Relaxed structures from a DFT study of these cases:
- HfCl4 adsorbed on a full inhibitor layer of hexafluoroacetylacetone (enol) (bound by Hhfac + OH* → C5HO2F6* + H2O; 2.5 per nm²) on amorphous HfO2 with 6.7 OH per nm²
- the reaction O-H* + HfCl4 → O-HfCl3* + HCl at a full inhibitor layer of hexafluoroacetylacetone (enol) (bound by Hhfac + OH* → C5HO2F6* + H2O; 2.5 per nm²) on amorphous HfO2 with 6.7 OH per nm²
- the reaction HfCl4 → HfCl3* + Cl* at a full inhibitor layer of hexafluoroacetylacetone (enol) (bound by Hhfac + OH* → C5HO2F6* + H2O; 2.5 per nm²) on amorphous HfO2 with 6.7 OH per nm²
- the reaction [C5HF6O2]* + HfCl4 → Cl* + [C5HF6O2]HfCl3* at a full inhibitor layer of hexafluoroacetylacetone (enol) (bound by Hhfac + OH* → C5HO2F6* + H2O; 2.5 per nm²) on amorphous HfO2 with 6.7 OH per nm²
- HfCl4 adsorbed on a full inhibitor layer of hexafluoroacetylacetone (enol) (bound by Hhfac + OH* → C5HO2F6* + H2O; 2.5 per nm²), less one molecule per cell, on amorphous HfO2 with 6.7 OH per nm²
- the reaction HfCl4 → HfCl3* + Cl* at a full inhibitor layer of hexafluoroacetylacetone (enol) (bound by Hhfac + OH* → C5HO2F6* + H2O; 2.5 per nm²), less one molecule per cell, on amorphous HfO2 with 6.7 OH per nm²
- the reaction O-H* + HfCl4 → O-HfCl3* + HCl at a full inhibitor layer of hexafluoroacetylacetone (enol) (bound by Hhfac + OH* → C5HO2F6* + H2O; 2.5 per nm²), less one molecule per cell, on amorphous HfO2 with 6.7 OH per nm²
- the reaction [C5HF6O2]* + HfCl4 → Cl* + [C5HF6O2]HfCl3* at a full inhibitor layer of hexafluoroacetylacetone (enol) (bound by Hhfac + OH* → C5HO2F6* + H2O; 2.5 per nm²), less one molecule per cell, on amorphous HfO2 with 6.7 OH per nm²

They can include metastable forms and reference structures, such as a clean host or a free molecule. Learned potentials proposed many of the starting structures, and made any amorphous part.

A slab (C15F18H14Hf28O66), relaxed in r2SCAN+rVV10 with the first 49 atoms held:
141
Lattice="11.0452 0 0 -0.3012 10.8186 0 0 0 30" pbc="T T F"
H 3.936 6.808 6
O 4.147 7.473 6.655
H 0.503 1.544 7.021
H 2.618 3.776 7.005
O 1.034 0.885 7.479
O 1.971 3.436 7.627
H 6.892 8.544 7.691
O 1.544 9.102 7.87
O 9.528 8.735 8.066
Hf 3.057 7.979 8.209
H 4.377 10.627 8.22
O 2.018 6.307 8.3
O 4.565 9.685 8.312
O 6.901 8.257 8.61
Hf -0.088 9.996 8.559
O 10.165 4.413 8.75
Hf 2.333 1.742 8.914
O 4.261 1.958 8.916
Hf 1.026 4.792 8.981
H 6.879 6.044 8.958
O 9.872 0.572 9.287
O 6.962 5.309 9.578
O 7.571 2.533 9.751
Hf 8.725 8.243 9.782
O 1.72 0.124 9.932
Hf 5.617 9.168 10.042
O 1.548 3.061 10.13
Hf 8.717 4.309 10.109
O 3.958 7.954 10.117
Hf 5.618 2.347 10.356
O 9.403 6.454 10.389
O 10.53 9.066 10.431
O 5.564 0.263 10.567
Hf 8.797 1.012 10.78
O 7.66 9.826 10.836
O 0.983 5.385 10.872
O 5.046 4.194 10.951
O 6.887 7.56 10.973
O 9.74 2.813 11.216
Hf 6.206 5.764 11.69
O 1.466 8.172 11.661
Hf 0.733 10.249 11.7
Hf -0.152 6.857 11.828
Hf 0.517 3.438 11.92
O 7.726 4.499 11.956
O 4.279 2.079 12.061
O 6.846 1.814 12.203
Hf 3.387 7.977 12.179
O 5.192 9.052 12.168
O 9.958 0.184 12.26
O 0.997 1.5 12.349
O 4.188 6.144 12.383
O 10.284 5.043 12.596
O 2.792 10.171 12.575
Hf 5.156 0.312 12.652
Hf 7.388 8.708 12.729
Hf 4.047 3.924 12.836
O 9.413 8.119 12.775
O 2.063 4.118 13.208
O 6.839 6.863 13.431
O 6.686 10.47 13.505
Hf 7.404 3.191 13.608
O 5.778 4.366 13.638
O 0.426 9.91 13.714
O 0.391 6.874 13.91
Hf 10.743 1.073 13.983
O -0.043 3.156 14.198
O 8.822 1.791 14.301
O 3.039 8.058 14.276
O 4.428 0.196 14.549
Hf 10.259 5.148 14.576
O 3.774 2.768 14.685
Hf 10.138 8.633 14.725
Hf 2.246 10.123 14.734
O 8.279 4.774 14.796
O 7.912 8.729 14.82
O 1.526 1.184 15.044
O 6.484 1.953 15.095
Hf 1.88 3.307 15.114
H 4.873 7.332 15.133
Hf 7.843 0.208 15.16
Hf 7.505 6.711 15.329
Hf 1.851 6.859 15.423
O 9.558 10.534 15.36
O 3.232 5.22 15.557
O 9.53 6.855 15.611
O 0.789 5.033 15.831
O 5.449 6.96 15.827
O 0.933 8.647 15.847
Hf 4.751 1.561 16.043
O 6.428 0.048 16.648
H 6.179 3.662 16.75
O 3.101 10.578 16.656
O 5.217 3.634 16.843
Hf 4.484 5.55 16.992
O 2.65 2.525 17.079
F 0.015 2.666 17.16
O 7.082 5.483 17.163
O 2.982 7.167 17.178
H 5.991 10.098 17.211
O 7.702 8.086 17.283
H 2.489 10.594 17.399
H 3.126 8.074 17.467
F 0.301 0.6 17.764
C 0.578 1.867 18.092
C 2.102 2.045 18.123
F 7.912 3.062 18.056
C 7.813 5.42 18.22
O 4.939 1.504 18.318
C 8.344 7.757 18.29
O 3.191 4.884 18.614
F 10.334 8.9 18.732
C 8.535 6.443 18.774
O 5.247 6.649 18.782
F 8.511 10.083 18.768
C 7.772 4.068 18.936
F 0.584 4.822 19.062
C 9.03 8.895 19.07
C 2.756 1.583 19.243
C 4.165 1.492 19.281
F -0.01 2.121 19.261
F 6.581 3.916 19.546
C 2.76 5.538 19.598
H 9.129 6.273 19.658
C 4.662 6.99 19.84
F 8.726 3.945 19.86
F 5.92 8.985 19.971
H 2.182 1.336 20.124
C 1.376 5.101 20.1
C 3.409 6.566 20.274
F 8.958 8.725 20.398
F 6.1 1.095 20.611
C 4.805 1.369 20.677
C 5.471 7.958 20.713
F 0.779 6.054 20.83
F 1.477 4.003 20.865
H 2.966 6.997 21.156
F 6.535 7.321 21.22
F 4.646 2.525 21.348
F 4.2 0.401 21.392
F 4.762 8.458 21.728

A slab (C15Cl4F18H14Hf29O66), relaxed in r2SCAN+rVV10 with the first 49 atoms held:
146
Lattice="11.0452 0 0 -0.3012 10.8186 0 0 0 32.5" pbc="T T F"
H 3.936 6.808 6
O 4.147 7.473 6.655
H 0.503 1.544 7.021
H 2.618 3.776 7.005
O 1.034 0.885 7.479
O 1.971 3.436 7.627
H 6.892 8.544 7.691
O 1.544 9.102 7.869
O 9.528 8.735 8.066
Hf 3.057 7.979 8.209
H 4.377 10.627 8.22
O 2.018 6.307 8.3
O 4.565 9.685 8.312
O 6.901 8.257 8.61
Hf -0.088 9.996 8.559
O 10.165 4.413 8.75
Hf 2.333 1.742 8.914
O 4.261 1.958 8.916
Hf 1.026 4.792 8.981
H 6.879 6.044 8.958
O 9.872 0.572 9.287
O 6.962 5.309 9.578
O 7.571 2.533 9.751
Hf 8.725 8.243 9.782
O 1.72 0.124 9.932
Hf 5.617 9.168 10.042
O 1.548 3.061 10.13
Hf 8.717 4.309 10.109
O 3.958 7.954 10.117
Hf 5.618 2.347 10.356
O 9.403 6.454 10.389
O 10.53 9.066 10.431
O 5.564 0.263 10.567
Hf 8.797 1.012 10.78
O 7.66 9.826 10.836
O 0.983 5.385 10.872
O 5.046 4.194 10.951
O 6.887 7.56 10.973
O 9.74 2.813 11.216
Hf 6.206 5.764 11.69
O 1.466 8.172 11.661
Hf 0.733 10.249 11.7
Hf -0.152 6.857 11.828
Hf 0.517 3.438 11.92
O 7.726 4.499 11.956
O 4.279 2.079 12.061
O 6.846 1.814 12.203
Hf 3.387 7.977 12.179
O 5.192 9.052 12.168
O 10 0.184 12.225
O 1.031 1.499 12.338
O 4.177 6.134 12.363
O 10.263 5.027 12.559
O 2.807 10.159 12.597
Hf 5.191 0.308 12.667
Hf 4.006 3.944 12.754
O 9.396 8.136 12.795
Hf 7.356 8.696 12.809
O 2.041 4.134 13.204
O 6.875 6.859 13.498
Hf 7.454 3.201 13.581
O 5.757 4.35 13.56
O 0.431 9.881 13.701
O 6.617 10.458 13.653
O 0.399 6.844 13.877
Hf 10.765 1.052 13.951
O 8.816 1.743 14.229
O -0.054 3.125 14.153
O 2.981 8.05 14.264
Hf 10.212 5.115 14.538
O 4.351 0.257 14.6
O 3.785 2.872 14.646
Hf 10.12 8.611 14.74
Hf 2.227 10.077 14.703
O 8.258 4.729 14.803
H 5.603 5.186 14.811
O 7.903 8.728 14.916
O 1.572 1.163 15.012
O 6.457 2.053 15.041
Hf 1.829 3.334 15.097
Hf 7.947 0.267 15.307
O 9.608 10.531 15.309
Hf 1.811 6.833 15.404
Hf 7.547 6.721 15.515
O 9.568 6.791 15.53
O 3.124 5.138 15.619
O 5.686 5.768 15.635
H 5.122 10.29 15.61
O 0.72 4.986 15.796
O 0.906 8.621 15.843
Hf 4.788 1.824 15.94
O 5.667 10.6 16.386
O 3.088 10.182 16.824
O 2.718 2.378 17.013
F 0.086 2.579 17.028
O 5.136 3.576 17.135
Hf 4.308 5.508 17.115
H 6.095 3.693 17.26
O 2.791 7.031 17.256
Cl 5.631 7.839 17.279
H 2.3 9.964 17.346
O 7.553 5.471 17.426
O 8.502 8.168 17.35
Cl 8.161 1.334 17.492
F 0.524 0.518 17.587
H 2.661 7.716 17.926
C 0.638 1.789 17.979
C 2.141 2.067 18.087
Hf 4.842 9.968 18.176
O 4.862 1.226 18.494
O 2.712 4.684 18.477
C 8.871 7.862 18.501
C 7.986 5.598 18.612
F 0.138 4.854 18.748
F 0.01 8.683 18.731
F 9.453 10.119 19.002
F -0.016 1.953 19.111
F 6.812 3.601 19.168
O 5.06 5.794 19.23
C 8.606 6.679 19.195
C 9.801 8.859 19.215
C 2.757 1.887 19.325
F 8.962 3.588 19.388
C 4.097 1.629 19.455
C 7.869 4.349 19.507
C 2.318 5.21 19.554
Cl 3.092 9.147 19.609
C 0.827 5.059 19.866
Cl 6.447 9.84 19.866
H 2.149 1.973 20.216
H 8.925 6.597 20.22
C 4.444 6.032 20.3
C 3.077 5.874 20.5
F 0.347 6.155 20.471
F 9.857 8.662 20.541
F 0.617 4.02 20.7
F 7.741 4.658 20.804
C 4.692 1.755 20.876
F 6.009 1.767 20.879
F 6.432 7.017 21.171
F 4.251 2.906 21.417
H 2.619 6.223 21.412
C 5.263 6.498 21.519
F 4.258 0.751 21.649
F 4.584 7.416 22.221
F 5.485 5.449 22.33

A slab (C15Cl4F18H14Hf29O66), relaxed in r2SCAN+rVV10 with the first 49 atoms held:
146
Lattice="11.0452 0 0 -0.3012 10.8186 0 0 0 32.5" pbc="T T F"
H 3.936 6.808 6
O 4.147 7.473 6.655
H 0.503 1.544 7.021
H 2.618 3.776 7.005
O 1.034 0.885 7.479
O 1.971 3.436 7.627
H 6.892 8.544 7.691
O 1.544 9.102 7.869
O 9.528 8.735 8.066
Hf 3.057 7.979 8.209
H 4.377 10.627 8.22
O 2.018 6.307 8.3
O 4.565 9.685 8.312
O 6.901 8.257 8.61
Hf -0.088 9.996 8.559
O 10.165 4.413 8.75
Hf 2.333 1.742 8.914
O 4.261 1.958 8.916
Hf 1.026 4.792 8.981
H 6.879 6.044 8.958
O 9.872 0.572 9.287
O 6.962 5.309 9.578
O 7.571 2.533 9.751
Hf 8.725 8.243 9.782
O 1.72 0.124 9.932
Hf 5.617 9.168 10.042
O 1.548 3.061 10.13
Hf 8.717 4.309 10.109
O 3.958 7.954 10.117
Hf 5.618 2.347 10.356
O 9.403 6.454 10.389
O 10.53 9.066 10.431
O 5.564 0.263 10.567
Hf 8.797 1.012 10.78
O 7.66 9.826 10.836
O 0.983 5.385 10.872
O 5.046 4.194 10.951
O 6.887 7.56 10.973
O 9.74 2.813 11.216
Hf 6.206 5.764 11.69
O 1.466 8.172 11.661
Hf 0.733 10.249 11.7
Hf -0.152 6.857 11.828
Hf 0.517 3.438 11.92
O 7.726 4.499 11.956
O 4.279 2.079 12.061
O 6.846 1.814 12.203
Hf 3.387 7.977 12.179
O 5.192 9.052 12.168
O 9.947 0.178 12.265
O 0.989 1.494 12.35
O 4.185 6.145 12.378
O 10.282 5.048 12.605
O 2.784 10.169 12.577
Hf 5.167 0.319 12.662
Hf 7.395 8.71 12.721
Hf 4.05 3.931 12.841
O 9.428 8.115 12.775
O 2.063 4.098 13.187
O 6.844 6.863 13.427
O 6.692 10.463 13.503
Hf 7.397 3.185 13.62
O 5.78 4.373 13.645
O 0.424 9.905 13.721
O 0.406 6.865 13.914
Hf 10.724 1.065 13.985
O -0.061 3.151 14.18
O 8.815 1.789 14.328
O 3.067 8.061 14.292
O 4.435 0.144 14.556
Hf 10.261 5.138 14.583
O 3.769 2.742 14.688
Hf 10.135 8.634 14.728
Hf 2.247 10.113 14.737
O 8.274 4.782 14.816
O 7.932 8.724 14.783
O 1.504 1.187 15.048
O 6.45 1.909 15.011
Hf 1.865 3.266 15.083
H 4.856 7.4 15.094
Hf 7.826 0.202 15.173
Hf 7.509 6.715 15.321
O 3.33 5.241 15.398
Hf 1.855 6.852 15.403
O 9.554 10.53 15.364
O 9.537 6.852 15.611
O 0.834 5.017 15.797
O 5.435 7.019 15.786
O 0.969 8.626 15.849
Hf 4.753 1.542 16.034
O 6.413 0.106 16.669
O 3.014 10.709 16.651
O 5.172 3.598 16.843
Hf 4.52 5.544 16.847
F -0.055 2.627 17.113
O 2.567 2.759 17.111
O 7.693 8.173 17.159
H 2.642 0.021 17.328
O 6.945 5.624 17.253
O 2.911 6.851 17.266
H 5.987 10.242 17.348
H 5.866 3.477 17.503
F 8.598 3.477 17.892
F 10.167 9.238 18.048
H 2.799 7.391 18.053
C 2.011 2.432 18.21
C 8.266 7.941 18.228
O 4.781 1.487 18.319
C 0.529 2.797 18.327
C 7.724 5.6 18.292
F 0.378 4.077 18.677
F 8.388 10.286 18.684
C 8.383 6.667 18.839
C 9.049 9.136 18.798
C 7.992 4.201 18.855
O 5.85 9.118 18.858
H 3.264 9.484 18.875
F 10.92 2.036 19.2
F 6.857 3.545 19.165
C 4.005 1.535 19.285
C 2.626 1.836 19.286
Cl 4.441 5.396 19.447
F 0.811 7.517 19.578
H 8.997 6.534 19.717
C 3.668 8.907 19.7
C 5.096 8.886 19.785
F 8.767 4.209 19.93
F 1.066 9.663 19.856
F 9.413 8.971 20.071
H 2.062 1.688 20.194
C 1.326 8.463 20.398
C 2.828 8.247 20.546
F 5.783 0.599 20.556
C 4.649 1.3 20.663
F 4.959 2.476 21.203
C 5.768 8.694 21.178
F 6.996 9.168 21.177
O 3.147 7.379 21.431
F 3.823 0.658 21.5
F 5.899 7.333 21.452
F 0.706 8.38 21.566
Cl 2.487 4.171 22.194
Hf 4.166 5.773 22.158
F 5.092 9.219 22.185
Cl 6.227 4.69 22.446
Cl 4.025 6.639 24.297

A slab (C15Cl4F18H14Hf29O66), relaxed in r2SCAN+rVV10 with the first 49 atoms held:
146
Lattice="11.0452 0 0 -0.3012 10.8186 0 0 0 32.5" pbc="T T F"
H 3.936 6.808 6
O 4.147 7.473 6.655
H 0.503 1.544 7.021
H 2.618 3.776 7.005
O 1.034 0.885 7.479
O 1.971 3.436 7.627
H 6.892 8.544 7.691
O 1.544 9.102 7.869
O 9.528 8.735 8.066
Hf 3.057 7.979 8.209
H 4.377 10.627 8.22
O 2.018 6.307 8.3
O 4.565 9.685 8.312
O 6.901 8.257 8.61
Hf -0.088 9.996 8.559
O 10.165 4.413 8.75
Hf 2.333 1.742 8.914
O 4.261 1.958 8.916
Hf 1.026 4.792 8.981
H 6.879 6.044 8.958
O 9.872 0.572 9.287
O 6.962 5.309 9.578
O 7.571 2.533 9.751
Hf 8.725 8.243 9.782
O 1.72 0.124 9.932
Hf 5.617 9.168 10.042
O 1.548 3.061 10.13
Hf 8.717 4.309 10.109
O 3.958 7.954 10.117
Hf 5.618 2.347 10.356
O 9.403 6.454 10.389
O 10.53 9.066 10.431
O 5.564 0.263 10.567
Hf 8.797 1.012 10.78
O 7.66 9.826 10.836
O 0.983 5.385 10.872
O 5.046 4.194 10.951
O 6.887 7.56 10.973
O 9.74 2.813 11.216
Hf 6.206 5.764 11.69
O 1.466 8.172 11.661
Hf 0.733 10.249 11.7
Hf -0.152 6.857 11.828
Hf 0.517 3.438 11.92
O 7.726 4.499 11.956
O 4.279 2.079 12.061
O 6.846 1.814 12.203
Hf 3.387 7.977 12.179
O 5.192 9.052 12.168
O 9.956 0.176 12.26
O 0.996 1.495 12.348
O 4.188 6.146 12.382
O 10.281 5.047 12.601
O 2.791 10.165 12.575
Hf 5.158 0.314 12.652
Hf 7.391 8.711 12.727
Hf 4.048 3.928 12.84
O 9.42 8.116 12.779
O 2.061 4.115 13.196
O 6.839 6.867 13.431
O 6.686 10.469 13.505
Hf 7.407 3.191 13.607
O 5.783 4.369 13.634
O 0.428 9.904 13.721
O 0.397 6.866 13.919
Hf 10.735 1.063 13.981
O -0.056 3.148 14.174
O 8.821 1.785 14.298
O 3.051 8.062 14.295
O 4.427 0.204 14.54
Hf 10.259 5.14 14.579
O 3.764 2.763 14.672
Hf 10.138 8.634 14.732
Hf 2.257 10.118 14.738
O 8.276 4.777 14.806
O 7.924 8.733 14.807
O 1.519 1.185 15.042
O 6.486 1.953 15.082
Hf 1.869 3.271 15.085
H 4.85 7.346 15.091
Hf 7.836 0.21 15.163
Hf 7.503 6.721 15.329
Hf 1.846 6.852 15.423
O 9.559 10.535 15.373
O 3.318 5.27 15.482
O 9.53 6.853 15.615
O 0.823 5.007 15.801
O 5.425 7.007 15.805
O 0.946 8.632 15.861
Hf 4.749 1.568 16.044
O 6.404 0.064 16.638
H 6.174 3.696 16.649
O 3.085 10.642 16.629
O 5.216 3.651 16.771
Hf 4.492 5.585 16.951
F -0.006 2.572 17.05
O 2.644 2.638 17.094
O 6.998 5.556 17.174
O 7.635 8.133 17.228
H 5.938 10.123 17.206
O 2.803 6.852 17.317
H 2.519 10.601 17.406
F 8.418 3.276 17.74
H 2.716 7.469 18.05
C 2.055 2.216 18.144
C 7.795 5.489 18.198
O 4.843 1.465 18.307
C 0.58 2.606 18.273
C 8.091 7.854 18.343
F 0.471 3.854 18.734
C 7.986 4.075 18.744
C 8.4 6.549 18.808
F 9.417 9.725 18.852
Cl 5.199 7.499 19.03
F 10.942 1.791 19.072
F 1.212 9.269 19.124
C 4.037 1.351 19.239
C 2.64 1.549 19.197
F 6.833 3.567 19.182
F 7.29 9.922 19.181
Cl 3.793 4.61 19.325
C 8.314 9.069 19.264
F 8.878 4.018 19.729
H 8.958 6.403 19.718
H 2.043 1.329 20.069
F -0.011 7.808 20.156
C 0.828 8.83 20.34
O 2.651 7.401 20.542
F 8.47 8.729 20.543
F 4.68 10.425 20.496
C 4.669 0.918 20.576
F 5.78 1.594 20.828
F 0.185 9.82 20.958
Hf 4.419 6.269 21.081
C 2.064 8.36 21.106
F 3.833 1.073 21.615
Cl 6.572 5.57 21.683
C 2.469 9.029 22.257
O 4.557 7.92 22.35
Cl 3.102 5.067 22.608
H 1.864 9.821 22.667
C 3.732 8.784 22.774
F 5.34 10.328 23.512
C 4.273 9.637 23.926
F 3.36 10.5 24.381
F 4.648 8.848 24.936

A slab (C15F18H14Hf28O66), relaxed in r2SCAN+rVV10 with the first 49 atoms held:
141
Lattice="11.0452 0 0 -0.3012 10.8186 0 0 0 30" pbc="T T F"
H 3.936 6.808 6
O 4.147 7.473 6.655
H 0.503 1.544 7.021
H 2.618 3.776 7.005
O 1.034 0.885 7.479
O 1.971 3.436 7.627
H 6.892 8.544 7.691
O 1.544 9.102 7.87
O 9.528 8.735 8.066
Hf 3.057 7.979 8.209
H 4.377 10.627 8.22
O 2.018 6.307 8.3
O 4.565 9.685 8.312
O 6.901 8.257 8.61
Hf -0.088 9.996 8.559
O 10.165 4.413 8.75
Hf 2.333 1.742 8.914
O 4.261 1.958 8.916
Hf 1.026 4.792 8.981
H 6.879 6.044 8.958
O 9.872 0.572 9.287
O 6.962 5.309 9.578
O 7.571 2.533 9.751
Hf 8.725 8.243 9.782
O 1.72 0.124 9.932
Hf 5.617 9.168 10.042
O 1.548 3.061 10.13
Hf 8.717 4.309 10.109
O 3.958 7.954 10.117
Hf 5.618 2.347 10.356
O 9.403 6.454 10.389
O 10.53 9.066 10.431
O 5.564 0.263 10.567
Hf 8.797 1.012 10.78
O 7.66 9.826 10.836
O 0.983 5.385 10.872
O 5.046 4.194 10.951
O 6.887 7.56 10.973
O 9.74 2.813 11.216
Hf 6.206 5.764 11.69
O 1.466 8.172 11.661
Hf 0.733 10.249 11.7
Hf -0.152 6.857 11.828
Hf 0.517 3.438 11.92
O 7.726 4.499 11.956
O 4.279 2.079 12.061
O 6.846 1.814 12.203
Hf 3.387 7.977 12.179
O 5.192 9.052 12.168
O 9.861 0.129 12.304
O 0.908 1.427 12.302
O 4.224 6.136 12.302
O 10.312 5.035 12.604
O 2.805 10.151 12.551
Hf 5.145 0.312 12.657
Hf 7.426 8.72 12.726
Hf 4.023 3.999 12.812
O 9.458 8.088 12.811
O 2.104 3.695 13.11
O 6.909 6.854 13.376
O 6.656 10.444 13.546
Hf 7.414 3.122 13.67
O 0.435 9.879 13.719
O 5.736 4.372 13.889
O 0.485 6.8 13.916
Hf 10.714 1.026 13.967
O -0.078 3.117 14.18
O 8.804 1.756 14.314
O 3.12 8.099 14.283
O 4.348 0.343 14.516
Hf 10.321 5.124 14.586
O 3.237 5.296 14.56
O 8.337 4.744 14.721
Hf 2.279 10.068 14.727
Hf 10.2 8.598 14.767
O 7.95 8.718 14.821
H 4.913 7.318 14.949
O 1.533 1.159 14.984
O 3.89 2.954 15.002
O 6.481 1.896 15.144
Hf 1.843 3.167 15.104
Hf 7.844 0.162 15.193
Hf 7.548 6.69 15.291
Hf 1.99 6.769 15.412
O 9.58 10.508 15.383
O 5.464 6.796 15.558
O 9.583 6.815 15.623
O 0.917 4.928 15.797
Hf 4.71 4.856 15.804
O 1.024 8.547 15.824
Hf 4.774 1.382 16.231
O 3.105 10.518 16.599
O 6.114 10.778 16.682
O 6.956 5.281 16.9
O 3.293 5.987 16.912
O 2.521 2.428 17.115
F 10.956 2.594 17.154
O 5.016 3.354 17.179
O 7.442 7.914 17.211
H 5.977 10.029 17.275
H 2.926 9.937 17.37
F 7.924 2.884 17.641
H 3.731 6.451 17.669
C 7.565 5.194 18.028
H 5.172 3.444 18.124
C 1.973 2.142 18.223
C 7.814 7.561 18.347
O 3.009 8.442 18.287
O 4.736 1.097 18.445
C 0.525 2.618 18.371
C 7.748 3.785 18.615
F 0.491 3.881 18.806
C 8.058 6.244 18.768
F 0.077 7.669 18.787
F 8.809 9.647 18.814
O 4.811 6.289 19.008
F 0.793 9.71 18.96
F 10.857 1.857 19.193
C 2.388 7.956 19.249
C 2.55 1.525 19.313
F 6.685 3.406 19.35
C 7.978 8.729 19.332
C 3.889 1.114 19.364
F 8.81 3.739 19.421
C 0.945 8.476 19.452
F 6.786 9.319 19.517
H 8.514 6.059 19.727
C 4 6.234 19.956
C 2.807 6.947 20.13
H 1.948 1.396 20.199
F 4.177 3.928 20.448
F 8.453 8.35 20.517
F 4.191 10.056 20.65
C 4.422 0.577 20.708
F 0.553 8.496 20.735
F 5.646 1.049 20.946
C 4.343 5.162 21.007
H 2.177 6.706 20.973
F 5.624 5.251 21.384
F 3.635 0.903 21.739
F 3.586 5.194 22.108

A slab (C10Cl4F12H14Hf29O65), relaxed in r2SCAN+rVV10 with the first 49 atoms held:
134
Lattice="11.0452 0 0 -0.3012 10.8186 0 0 0 30" pbc="T T F"
H 3.936 6.808 6
O 4.147 7.473 6.655
H 0.503 1.544 7.021
H 2.618 3.776 7.005
O 1.034 0.885 7.479
O 1.971 3.436 7.627
H 6.892 8.544 7.691
O 1.544 9.102 7.87
O 9.528 8.735 8.066
Hf 3.057 7.979 8.209
H 4.377 10.627 8.22
O 2.018 6.307 8.3
O 4.565 9.685 8.312
O 6.901 8.257 8.61
Hf -0.088 9.996 8.559
O 10.165 4.413 8.75
Hf 2.333 1.742 8.914
O 4.261 1.958 8.916
Hf 1.026 4.792 8.981
H 6.879 6.044 8.958
O 9.872 0.572 9.287
O 6.962 5.309 9.578
O 7.571 2.533 9.751
Hf 8.725 8.243 9.782
O 1.72 0.124 9.932
Hf 5.617 9.168 10.042
O 1.548 3.061 10.13
Hf 8.717 4.309 10.109
O 3.958 7.954 10.117
Hf 5.618 2.347 10.356
O 9.403 6.454 10.389
O 10.53 9.066 10.431
O 5.564 0.263 10.567
Hf 8.797 1.012 10.78
O 7.66 9.826 10.836
O 0.983 5.385 10.872
O 5.046 4.194 10.951
O 6.887 7.56 10.973
O 9.74 2.813 11.216
Hf 6.206 5.764 11.69
O 1.466 8.172 11.661
Hf 0.733 10.249 11.7
Hf -0.152 6.857 11.828
Hf 0.517 3.438 11.92
O 7.726 4.499 11.956
O 4.279 2.079 12.061
O 6.846 1.814 12.203
Hf 3.387 7.977 12.179
O 5.192 9.052 12.168
O 10.002 0.164 12.225
O 1.016 1.488 12.333
O 4.162 6.162 12.397
O 2.825 10.217 12.539
Hf 5.224 0.339 12.634
O 10.284 5.05 12.586
Hf 7.368 8.688 12.742
Hf 4.049 3.925 12.846
O 9.376 8.098 12.769
O 2.066 4.119 13.188
O 6.802 6.844 13.38
Hf 7.404 3.194 13.618
O 5.79 4.394 13.624
O 6.717 10.457 13.556
O 0.477 9.83 13.787
Hf 10.74 1.073 13.951
O 0.288 6.899 13.963
O -0.058 3.164 14.149
O 8.826 1.796 14.288
O 2.881 8.168 14.308
O 4.473 0.343 14.499
Hf 10.252 5.125 14.561
Hf 2.367 10.286 14.623
O 3.795 2.827 14.674
O 8.278 4.775 14.749
Hf 10.048 8.587 14.731
O 7.891 8.611 14.853
O 1.533 1.219 14.989
H 4.775 7.491 15.012
O 6.529 2.007 15.123
Hf 1.899 3.307 15.109
Hf 7.839 0.237 15.22
O 9.54 10.522 15.2
Hf 7.382 6.606 15.293
Hf 1.884 6.794 15.472
O 3.287 5.308 15.576
O 0.822 5.004 15.707
O 5.374 7.122 15.678
O 9.414 6.801 15.899
Hf 4.787 1.672 16.102
O 0.462 8.198 16.253
O 6.331 0.096 16.616
O 3.104 10.645 16.575
O 5.199 3.715 16.846
O 2.724 2.563 17.04
F 0.14 2.739 17.018
H 6.154 3.783 16.981
Hf 4.575 5.729 17.066
O 6.763 5.701 17.068
O 2.933 7.185 17.198
H 5.894 10.228 17.276
H 2.566 10.545 17.37
Cl 8.696 9.412 17.713
F 0.271 0.712 17.762
H 7.269 5.94 17.879
Hf 10.325 7.557 17.862
H 2.617 7.728 17.932
C 0.629 1.967 18.036
C 2.155 2.074 18.085
O 4.984 1.598 18.33
Cl 0.482 5.59 18.476
O 5.255 7.313 18.479
O 3.728 5.062 18.947
C 2.787 1.611 19.206
F 0.033 2.344 19.154
C 4.198 1.632 19.288
Cl 8.561 6.588 19.303
Cl 0.731 8.847 19.283
F 6.075 9.63 19.304
C 4.768 7.666 19.575
C 3.434 5.696 20.006
H 2.203 1.363 20.079
C 5.165 9.055 20.084
F 4.05 9.836 20.067
C 3.858 6.965 20.361
F 2.027 3.865 20.637
C 4.86 1.82 20.665
F 5.995 1.137 20.776
F 5.158 3.127 20.788
C 2.567 4.999 21.074
H 3.514 7.397 21.289
F 5.62 9.03 21.334
F 1.587 5.808 21.487
F 4.049 1.479 21.669
F 3.325 4.709 22.147
